Calculated properties

Q: What does r2SCAN+rVV10 give for RbCu3S2 (P-3m1)?
A: The bulk modulus is 22 GPa.